First-principles data

Crystal, Space group, Functional, Hole mass (harmonic mean over directions) [m_e]
InAlO3, R3c, r²SCAN, 2.857